Computed values

We ran r2SCAN+rVV10 on MgS [F-43m] and found that its density is 2.08 g/cm³ and its cohesive energy is 4.09 eV/atom. As measured, MgS (Fm-3m) has a density of 2.68 g/cm³ (pycnometry) and a cohesive energy of 185 kcal/mol (298 K). We ran r2SCAN+DMFT at 600 K with a fixed double counting, paramagnetic on Cu3 Te5 Ti2 Tl1 [Cmcm] (double counting: fixed, bands: r2scan, kelvin: 600) and found that its paramagnet's gap by DMFT is 0.0 eV, its paramagnet's largest lasting local moment along one axis by DMFT is 1.06 μB and its largest instantaneous local moment along one axis by DMFT is 1.66 μB. When Bi2 C1 [P-3] is calculated with r2SCAN+rVV10, the volume is 26.6 Å³/atom. We ran r2SCAN meta-GGA on Li2CrNbO4 [P63/mmc] and found that its bulk modulus is 153 GPa. When As1 Cu1 Se1 Th1 [Pnma] is calculated with HSE06 hybrid DFT, the calculated least direct gap is 0.43 eV and the calculated band gap with spin-orbit coupling is 0.34 eV. When As4 Co1 Ni3 Sc1 [R3m] is calculated with r2SCAN+rVV10, the density is 7.11 g/cm³, the energy above competing phases is 81 meV/atom, the cohesive energy is 4.53 eV/atom and the states at Fermi level is 0.56 per eV per atom. When YAg3PdO4 [Pnma] is calculated with HSE06 hybrid DFT, the net moment is 0.00 μB/atom. We ran r2SCAN meta-GGA on Al5 Mn1 Nb2 [P4/nmm] (treated as non-magnetic) and found that its density is 5.06 g/cm³, its cohesive energy is 4.50 eV/atom and its states at Fermi level is 0.664 per eV per atom.